First-principles data

Crystal & Symmetry & System & Method & Remark & Result & observed \\
\hline
zinc orthostannate (310) surface & Cmmm & half a plane of O termination above Zn, half a plane of O and Sn, from the bulk band edges & DFT-HSE06 & - & E$_{vac}$ − E$_{VBM}$ 8.74 eV & Zn2SnO4 (Fd-3m): ionisation energy = 7.94 eV \\
Y$_2$Ir$_5$B$_4$ (010) surface & Fmmm & Y$_2$Ir termination above 2 B & DFT-r2SCAN & - & work function φ 4.27 eV & - \\
orthorhombic LaGaO3 & Pnma & O vacancy, site 8d at 0.23 0.54 0.73 & r²SCAN with HSE06 band edges & further charges may be stable & 300 K emission peak width (FWHM) for capture of a VBM hole by the +1 charge state 0.61 eV & - \\
Sr$_2$CrTaO$_6$ (110) surface & Fm$\bar{3}$m & half a plane of O termination above Sr$_2$CrTaO$_2$, from the bulk band edges & r²SCAN+U & - & E$_{vac}$ − E$_{VBM}$ 5.78 eV & - \\
Ca$_4$Al$_2$Si$_2$O$_{11}$ & C2 & Al$_{Si}$ center & r²SCAN with HSE06 band edges & further charges may be stable & number of unpaired electrons per defect of charge 0 1; number of unpaired electrons per defect of charge -1 0.00 & - \\
Hg5Se4S & R3m & (10-11) surface, ending in half a plane of Hg over Se, Hg, Se, Hg, Se, Hg and S and, on the other side, ending in half a plane of Hg over Se, Hg and S & r²SCAN+rVV10 & - & mean E$_{surf}$ 0.38 J/m2; directionally averaged mean tensile surface stress f 0.2 N/m & - \\
BiAl₂Se₄ & P4/nnc & Cl-for-Se substitution, in the growth that favours it most & r²SCAN+rVV10 with HSE06 band edges & - & defect formation energy of the +1 charge state for E$_F$ at the valence band edge -0.80 eV; defect formation energy of the 0 charge state for E$_F$ at the valence band edge 1.29 eV; defect formation energy of the -1 charge state for E$_F$ at the valence band edge 3.55 eV & - \\
4H-silicon carbide & - & V$_{Si}$–Sc$_{Si}$ & DFT-HSE06 & Sc_Si–v_Si(-3) can rearrange into a lower defect; Sc_Si–v_Si can rearrange into a lower defect; another spin is within 0.1 eV & defect magnetic moment μ in the q = -3 state 2 Bohr magnetons & - \\
CaLaZn$_3$ (001) surface & Cmcm & CaLaZn$_3$ termination above CaLaZn$_3$ & DFT-r2SCAN & - & perpendicular relaxation of the outermost calcium atoms away from the slab's central plane -0.06 angstrom; perpendicular relaxation of the outermost lanthanum atoms away from the slab's central plane -0.15 angstrom; perpendicular relaxation of the outermost zinc atoms away from the slab's central plane -0.16 angstrom & - \\
AuV$_2$S$_4$ (010) surface & Imm2 & 2 S termination above 2 V & DFT-r2SCAN & - & work function φ 5.97 eV & - \\
La2CuGaSe5 & Cmc21 & Se vacancy, site 4a at 0 0.31 0.34, in the growth that favours it most & r²SCAN+rVV10 with HSE06 band edges & - & defect formation energy of the +2 charge state for E$_F$ at the valence band edge -0.02 eV; defect formation energy of the +1 charge state for E$_F$ at the valence band edge 0.97 eV; defect formation energy of the 0 charge state for E$_F$ at the valence band edge 1.55 eV; defect formation energy of the -1 charge state for E$_F$ at the valence band edge 3.42 eV & - \\
cuprite cuprous oxide & - & H$_{i}$–N$_{O}$ & DFT-HSE06 & - & pairing energy for Fermi level at the valence band maximum (energy released on pairing) 1.23 eV; pairing energy for Fermi level in the middle of the gap (energy released on pairing) 1.57 eV; pairing energy for neutral pair from neutral constituents (energy released on pairing) 1.97 eV & - \\